fluorinated wurtzite ZnO(10-10), with 11.9 F per nm², surface Zn atom (bonded to 2 F and O, and to F of the adsorbate; 1.1 Å below the adsorbate-free surface's top heavy atom) beside reacted F2 (split into 2 × F (on Zn)), coverage 0.75 per nm² | r²SCAN ΔSCF on r²SCAN+rVV10 geometries (remark: its lab check passed, but had no case like this; the surface is metastable, as it has a lower form; its calibration, in a metal, may not carry over; other products may be lower) | Zn 2p3/2 core-level binding energy (CLBE, from the surface's pre-adsorption vacuum level, aligned to one measured peak) 1028.97 eV